| compound | symmetry | method | result |
|---|---|---|---|
| MgRh2IrB | P4/mmm | r²SCAN | ρλ along the worst axis 11.5 ×10⁻¹⁶ Ω m² |
| hexagonal LaRh6Ge3As | P-6m2 | r²SCAN | electric field gradient Vzz at La -5.19 ×10²¹ V/m²; electric field gradient asymmetry η at the lanthanum nucleus 0.00; magnitude of CQ(La) 25.9 MHz; highest NQR transition frequency for La 5.54 MHz; electric field gradient Vzz at Ge 8.09 ×10²¹ V/m²; electric field gradient asymmetry η at the germanium nucleus 0.40 |
| tetragonal LaNiPdSbAs | P4/nmm | r²SCAN | reflectivity (450 nm) 44 %; reflectivity (550 nm) 45 %; reflectivity (633 nm) 46 %; reflectivity (650 nm) 47 % |
| monoclinic LiSmP4O12 | C2/c | r²SCAN | n-type DOS effective mass 0.54 mₑ; conduction-band effective DOS at 300 K 9.9e+18 per cm³; gap to the next-higher conduction band 0.33 eV; effective mass of holes 31 mₑ; density of states effective mass of holes 19 mₑ; valence band effective density of states Nv at 300 K 2.1e+21 per cm³ |